Calculated properties

When an O atom (bonded to 2 In and 2 Zn; 3.24 Å from the defect) at an O vacancy (charge +2; the missing O was bonded to 1 In and 3 Zn; nearest metals Zn at 2.0 Å, Zn at 2.2 Å, Zn at 2.5 Å, In at 2.6 Å and In at 3.3 Å) in a-InZnO (In:Zn = 1:5) is calculated with r2SCAN meta-GGA (remark: such values missed their lab check; a learned potential made the glass), the C_Q (e²qQ/h) of ¹⁷O is -2.19 MHz and the η (EFG) is 0.58.
We ran a mean-field microkinetic model on optB88-vdW//rev-vdW-DF2 (worse than guessing on published processes) on thermal atomic layer deposition of Rh on Rh(111) using RhH(PF3)4, HI and H2, pulsed in that order (doses: 10 Pa for 2 s then 100 Pa for 10 s then 100 Pa for 10 s, with 5 s purges) (remark: this model missed its lab check; no growth of Rh, with solid Rh2P favoured; that may be false, as this functional puts deposition too far uphill; the precursor alone deposits more if its residues can form a compound) and found that its net Rh GPC at 300 °C is 0.12 atoms/nm².